Computed values

single Zr adatom at a square-microfacet (A-type) step on the Pt(111) surface; r²SCAN+rVV10 (remark: the adatom is metastable, as it's lower once it enters or rearranges the surface; the slab's magnetism may be an artefact); relative energy of the lower-edge step site (terrace = 0) -1.499 eV
bare ruthenium (0001) substrate, band of the skeletal bend at Mo bonded to five F and three Ru (mixed with the skeletal bend at Ru bonded to F and 9 Ru; one mode per cell) at the reacting site after the step MoF6 → MoF5* + F*, cell area 1.0 nm²; r²SCAN+rVV10 (remark: not checked against measurements; the product may have lower forms); infrared intensity I⊥ (per cell, field perpendicular to the surface plane) 0.0 km/mol
tetragonal Mo1 Si2 in I4/mmm, tetragonal, indium diffusion via vacancies, occupying the Si lattice site, associated with a missing Si atom; r2SCAN (remark: not checked against measurements; may not be converged with the cell's size); Eb(solute–vacancy), with Eb > 0 for attraction 0.20 eV
reaction of adsorbed Ir(acac)3 with adsorbed H to Ir(acac)2* + Hacac* on Ir(100), Hacac: acetylacetone (enol), acac: acetylacetonate; harmonic transition-state theory on optB88-vdW//rev-vdW-DF2 (remark: the same calculation in rev-vdW-DF2 missed its lab check on barriers; only an estimate, as no saddle converged); log10 of the forward rate constant in s⁻¹ at 200 °C, per site at unit coverages -11.0; log10 of the forward rate constant in s⁻¹ at 300 °C, per site at unit coverages -6.6; log10 of the forward rate constant in s⁻¹ at 400 °C, per site at unit coverages -3.6; log10 of the backward rate constant in site⁻¹ s⁻¹ at 300 °C and unit coverages -22.8
beta-Ga2O3, Os_Ga defect, Ga site surrounded by 6 O atoms averaging 2.00 Å away, m_tot(q = +2) = 3 μB, m_tot(q = +1) = 2 μB; DD-r²SCAN (remark: from an extrapolated curve; such barriers missed their lab check, and real ones can be far lower); classical electron trapping barrier from configuration-coordinate potential energy curves, defect charge +2 before capture 1.17 eV
densified a-SiO2 with one extra La atom, in the +1 charge state, mean over the most stable site of each cell; r2SCAN (remark: this method missed its lab check; the glass is a bond-switching model); nearest-neighbor distance of La 2.14 Å
hexagonal La2O3, Y_La-Y_La associate, charge +1, spin 1/2, about Cs symmetry, nucleus: O with 1 O at 2.36 Å, 2 Y at 2.56 Å and 4 La at 2.64 to 3.08 Å, with the most spin; HSE06; isotropic ¹⁷O HFCC -55.8 MHz; ¹⁷O anisotropic HFCC A_aniso (A∥ = A_iso + 2A_aniso) -92.5 MHz; ¹⁷O quadrupolar coupling constant CQ -10.8 MHz; asymmetry parameter η 0.19; net spin within the atom's Voronoi cell 0.619 electrons; s-orbital spin population in the atom's PAW sphere 0.011 electrons
the reaction Rh(CH2CHCH2)(CH2CHCH)* → Rh(CH2CHCH2)* + CH2CHCH* on Rh(100); r²SCAN+rVV10//rev-vdW-DF2 (remark: the same calculation in rev-vdW-DF2 missed its lab check); barrier height from the adsorbed reactant to the transition state 0.24 eV
gas-phase reaction SiHCl3 + HBr → SiBrCl3 + H2; PW6B95-D3(BJ)//ωB97X-D3(BJ) (remark: the same calculation in ωB97M-V missed its lab check on activation energies); Δ‡H at 298 K (singlet PES, referenced to separated reactants) 166.6 kJ mol⁻¹
Hf–N bond scission in Hf(OH)3-NHHf(OH)3 (oxidized Hf nitride surface cluster) by aqueous H2O2 with retention of the O–O bond, 3 added explicit waters, c(etchant) = 1 mol/L, via initial addition of the new group to the metal; ωB97M-V/C-PCM//B3LYP-D4 (remark: this method missed its lab check; the metal has fewer neighbors than in many solids, so may react far more easily than its film; the metal may hold too few waters; ωB97M-V's barriers on metals are below measured ones; forms with a further bridge, which can be much lower, were left out); log10 of the pseudo-first-order Eyring rate constant per bond in s⁻¹ at 25 °C and 1 mol/L etchant -1.1
amorphous indium zinc oxide with an atomic In:Zn ratio of 2:1, O atom (neighbours In at 2.16 Å (which has 5 O), In at 2.16 Å (6 O), In at 2.22 Å (5 O), In at 2.41 Å (6 O); 2.7 Å from the defect) at interstitial H (charge -1; as H on metal; nearest metals In at 1.9 Å, In at 1.9 Å, In at 2.5 Å, In at 3.1 Å and In at 3.4 Å); LAK ΔSCF on r²SCAN geometries (remark: not checked against measurements; a learned potential made the glass; the structure isn't a minimum in HSE06; usually not the lowest form at this charge; includes a lasting rearrangement of the glass; without the cell's charged background, about 0.2 eV higher per unit of positive charge); O 1s XPS binding energy shift vs. the mean over O atoms in the defect-free film -0.49 eV
Σ51 (551)[1-10] symmetric tilt grain boundary in fcc Cu, tensile loading along the GB normal, 0 K, lateral cell constrained, 48 sites, minimum in-plane width 2.5 Å, GBs 12 Å apart, E_cut = 450 eV, strain referred to the clean bicrystal length; r2SCAN (remark: not fully relaxed); radius of the largest cavity at a strain of 30%, from its centre to the nearest nucleus 3.4 Å; maximum transverse slip between neighbouring atoms at 30% strain 2.3 Å
HfO2 in Pca21, Al on Hf's site next to N on O's site, charge +3, at a 3-fold site of O, C1 symmetry; PBEsol at r²SCAN's lattice; ⟨d(N–O)⟩ over 2 O neighbors of the defect N 1.348 Å; ⟨d(Al–O)⟩ over 3 O neighbors of the defect Al 1.834 Å
amorphous SiO2 surface with an F coverage of 4.1 nm⁻², ligand transfer F* + BBr3 → Br* + BFBr2, which hands Br to a top Si atom (originally bonded to 3 O and 1 F), 1.45 nm² surface cell; ωB97M-V//r²SCAN+rVV10 (remark: not checked against measurements; one patch of a glass that a learned potential made; the surface is metastable, as it has a lower form); E_ads before reaction (negative = bound) -0.56 eV; net reaction energy including product desorption, relative to the separated reactants -0.09 eV; final-state energy before desorption, relative to the separated reactants -0.52 eV; energy of the desorbed gaseous product relative to its adsorbed state 0.44 eV
amorphous indium gallium zinc oxide with an atomic ratio of In:Ga:Zn = 2:3:1, O atom (bonded to 2 In and 1 Ga; 3.62 Å from the defect) at interstitial H (charge -1; as a hydroxyl; nearest metals Zn at 2.3 Å, Zn at 2.4 Å, Ga at 2.5 Å, Ga at 2.6 Å and Zn at 2.7 Å); LAK on r²SCAN geometries (remark: such values missed their lab check; a learned potential made the glass; metals trap two of the electrons, and in HSE06 such forms are almost never as stable as charge +1); ¹⁷O quadrupole coupling constant (C_Q) 5.06 MHz
dissociation of adsorbed AlHCl2 into AlCl2* and H* on Al-terminated Ni2Al3(10-11); RPBE//rev-vdW-DF2 (remark: this method puts whole depositions too far uphill); reaction energy at infinite separation of the adsorbed species 0.03 eV
Ti(0001) with its terrace covered by 3.4 I per nm², etch step *TiI2 + *I → TiI3(g) (the Ti is an adatom, and takes I from the terrace), 1.19 nm² surface cell; r²SCAN+rVV10 (remark: not checked against measurements; r2SCAN+rVV10's magnetism here may be an artefact; the saddle may be that of another motion); Ea 0.44 eV
shorted capacitor of wurtzite Al0.67Sc0.33N (0001) on Pt(111) and under Ti(0001), 8 cation planes thick, ordered alloy with zigzag chains of the rarer cation, fcc Pt and hcp Ti strained to fit the film, single domain, at the top electrode; LDA on r²SCAN+rVV10 geometries (remark: the same calculation in r2SCAN+rVV10 missed its lab check; an electrode reconstructed; an interface reacted; includes any change in the interface's bonding); ferroelectric modulation of the electron barrier height (polarisation away from minus towards the electrode) 0.27 eV
NH3-assisted oxidation of Si(OSiH3)(SiH3)2-H at its Si-H bond by H2O2 in aqueous solution (Si native oxide cluster model), 3 more explicit waters, c(etchant) = 1 mol/L, etchant preassembled, oxidation in multiple steps; ωB97M-V/SMD//B3LYP-D4 (remark: this method missed its lab check; probably too high, as this functional overestimates saddles with a long O-O bond); activation free energy at 25 °C (largest rise from the reactants or any earlier minimum) 82.5 kJ mol⁻¹; per-bond log10 TST rate (rate in s⁻¹) for 1 M preassociated etchant at T = 25 °C -1.7
yttrium-doped cubic-phase SrTiO3 (Pm-3m) (Y on 3.7% of Sr sites, 6.2×10²⁰ Y atoms per cm³), periodically repeated neutral dopants, lattice constants fixed at the undoped r2SCAN values, no SOC; TASK on r²SCAN geometries (remark: the same calculation in HSE06 missed its lab check; forms that distort the whole host were lower); calculated shift in bandgap energy from the undoped to the doped crystal (host-like band edges) 0.071 eV
metathesis reaction WF6 + Ga(CH3)3 → W(CH3)F5 + Ga(CH3)2F in the gas phase; ωB97X-D3(BJ) (ωB97X-V for some structures); activation entropy at 298 K and 1 bar relative to the separated reactants on the singlet surface -176.3 J/(mol K); zero-point energy correction to the activation enthalpy from separated reactants (singlet pathway) 7.6 kJ mol⁻¹
Rh(Me-amd)(CO)2(g) + Cl(g) → Rh(CH3NC(CH3)NCH2)(CO)2(g) + HCl(g), Me-amd: N,N'-dimethylacetamidinate; transition-state theory with Eckart tunneling on ωB97M-V//ωB97X-D3(BJ) (remark: not checked against measurements; in ωB97M-V at 300 °C it's limited by collisions, so only an upper bound; overstated, as the saddle lies below the reactants); log10(k∞/cm³ molecule⁻¹ s⁻¹) at 100 °C -9.4; log10(k∞/cm³ molecule⁻¹ s⁻¹) at 200 °C -9.4; log10(k∞/cm³ molecule⁻¹ s⁻¹) at 300 °C -9.3; log10(k∞/cm³ molecule⁻¹ s⁻¹) at 400 °C -9.3
Cd1 Te1, Br_Te defect, using elemental reference phases for the atomic chemical potentials; r²SCAN+rVV10 with HSE06 band edges (remark: not checked against measurements); formation energy with the Fermi level at midgap -0.31 eV; preferred defect charge q with the electron chemical potential at mid-gap 1 e
OH-terminated amorphous Ta2O5 (4.7 OH nm⁻²), surface O atom (bonded to 2 Ta, and to Al of the adsorbate; 1.7 Å below the adsorbate-free surface's top heavy atom) beside the adsorbed product of the step O-H* + AlMe2(OiPr) → O-AlMe(OiPr)* + CH4, surface coverage 0.79 nm⁻²; r²SCAN ΔSCF on r²SCAN+rVV10 geometries (remark: its lab check passed, but had no case like this; one small patch, and a learned potential made the glass; the surface is metastable, as it has a lower form; the product may have lower forms); O 1s binding energy (referenced to the vacuum level of the adsorbate-free surface, calibrated to one measured line) 535.40 eV; O 1s chemical shift referenced to the substrate's own O 1s line 0.17 eV; initial-state component of the O 1s binding energy shift with respect to the substrate line -0.22 eV; final-state term of ΔEB(O 1s) relative to the substrate peak 0.39 eV